Simulation summary

GGA-PBEsol gives the band of the O-H stretch of weakly hydrogen-bonded OH bonded to Si (the higher in wavenumber of 2 such; one mode per cell) at the reacting site before the step O-HfBr3* + NH3 → O-HfBr2(NH2)* + HBr (earlier: HfBr4 binds at O-H and loses Br as HBr) on α-cristobalite SiO₂(101) slab bearing 4.9 single silanols (≡Si-OH) per square nanometer of surface (cell area 1.6 nm²) (remark: such values missed their lab check in r2SCAN+rVV10) a harmonic wavenumber of 3618 cm-1.